DFT results

Crystal	Symmetry	Case	Functional	Remark	Result
cubic La3YO	No. 221	under 1.5 GPa pressure	AM05	-	mean atomic volume 25.9 Å^3/atom
WSi5C6	P3m1	-	DFT-PBEsol	-	D(E) averaged from about 0.4 eV below to about 0.4 eV above E_F 0.181 states/eV per atom; polycrystalline shear modulus in the Voigt-Reuss-Hill approximation 153.6 GPa; VRH-averaged elastic modulus E 376.2 GPa; C11 468.3 GPa; C12 125.3 GPa; C13 85.11 GPa
trigonal RuSeF	No. 156	-	DFT-r2SCAN	-	net magnetization 0.33 μB per atom
tetragonal MgCu	No. 123	-	HSE12	-	D(E) averaged from about 0.4 eV below to about 0.4 eV above E_F 0.228 states/eV per atom
tetragonal MgAgZn2	No. 119	-	DFT-r2SCAN	-	D(E) averaged from about 0.2 eV below to about 0.2 eV above E_F 0.227 states/eV per atom; average v_F 11.28 10⁵ m/s; polycrystalline shear modulus in the Voigt-Reuss-Hill approximation 18.85 GPa; VRH-averaged elastic modulus E 52.32 GPa; C11 98.74 GPa; C12 63.11 GPa
hcp silver	No. 194	+0.75% [11-20]/[0001] shear strain	PBEsol+D3(BJ)	-	D(E) averaged from about 0.2 eV below to about 0.2 eV above E_F 0.275 states/eV per atom; average v_F 13.36 10⁵ m/s; energy difference ΔE with respect to the unstrained lattice 0.018 meV/atom; tangential stress 0.160 GPa
tetragonal Au2AlGaS4	No. 82	-	OFR2	-	calculated energy band gap 0.50 eV
tetragonal TiCu2Al2	No. 139	-	WC	-	calculated energy band gap 0.00 eV
tetragonal Ti2Pt2SnSi	No. 115	-	DFT-PBEsol	-	bulk elastic modulus 165 GPa
rhombohedral YIn3Cu4O8	No. 166	-	DFT-PBEsol	-	θ_D from elastic constants 331.4 K
monoclinic MgPbSn2Te4	No. 10	+4.5% (001) biaxial strain, out-of-plane dimension fixed	DFT-PBEsol	doubtful: the gap is so narrow that the bands may be crossed or inverted	calculated smallest valence-to-conduction band gap at the same k-point 0.412 eV
monoclinic Mg3BeH4F4	No. 5	-	PET-MAD-S 1.6 (machine-learned potential)	doubtful: the cell is unstable against strain in DFT	polycrystalline shear modulus in the Voigt-Reuss-Hill approximation 3.36 GPa; VRH-averaged elastic modulus E 8.38 GPa; Poisson's ratio (Hill) 0.246; longitudinal sound velocity v_l (polycrystalline) 2.755 km s⁻¹; aggregate shear-wave velocity V_S 1.599 km s⁻¹; θ_D from elastic constants 205.3 K